Computed values

Crystal, Space group, System, Method, Remark, Result
In2TeSe, P-3m1, "sheet, 1 layer", r²SCAN+D3(BJ), -, formation energy -0.48 eV/atom
spinel nickel orthogermanate, -, "B substituting for Ge (BGe), 1 in 4", HSE06, "doubtful: the moment doesn't fit the electron count, so bands are partly filled on this k-mesh", computed widest gap near the Fermi level 3.662 eV; computed gap between filled and empty levels 0.000 eV; net spin moment of the cell 15.5 μB; largest spin moment on one atom 1.685 μB
Sr2ZnGa3Al4, P-4m2, "neutral Ga-on-Al antisite (site 1 of 3), 40-atom cell, from the pure elements", HSE06, doubtful: it includes the strain energy of another functional's geometry, formation energy -0.05 eV
La3BiSe2, "P-3m1, #164", "Te substituting for Se (TeSe), 1 in 8", HSE06, -, density of states within about 0.4 eV of the Fermi level 0.384 states/eV per atom
ScAuSnS2Se, "Cmcm, #63", -, r2SCAN, -, hole mass (harmonic mean over directions) 0.334 m_e
TiNi2CuAl2, "Amm2, #38", "neutral Cu-on-Ti antisite defect (CuTi), 24-atom cell, from the pure elements", PBEsol, -, formation energy 0.36 eV
ordered Ge0.75Si0.25, "R-3, #148", "neutral Si monovacancy (VSi), 64-atom cell", r2SCAN, -, mean outward shift of the defect site's first shell of neighbours -0.410 Å; largest shift of a host atom 1.138 Å
CsSnF2Br(010) surface, "Cm, #8", 10.7 Å film, HSE12s, -, computed band gap 4.04 eV